With r²SCAN, we obtain for MgSiTeO6 (space group P-31c) a C11 of 377 GPa, a C12 of 141 GPa, a C13 of 56.6 GPa, a C33 of 188 GPa, a C44 of 64.2 GPa and a C15 of -2.6 GPa.
Calculations on Y2GeTe4 (space group C2/m) with r²SCAN+rVV10 yield a C44 of 24.3 GPa, a C55 of 22.7 GPa, a C66 of 21.3 GPa, a C15 of -8.0 GPa, a C25 of 0.8 GPa and a C35 of 2.9 GPa.
Calculations on Cr8Mo (space group I4/mmm) with r²SCAN yield a C11 of 318 GPa, a C12 of 17.9 GPa, a C13 of 18.5 GPa, a C33 of 308 GPa, a C44 of 101 GPa and a C66 of 99.1 GPa.
Calculations on Cu2CsIBrCl (space group P21/m) with r²SCAN+rVV10 yield a C11 of 26.6 GPa, a C12 of 16.4 GPa, a C13 of 13.3 GPa, a C22 of 31.0 GPa, a C23 of 18.0 GPa and a C33 of 24.9 GPa.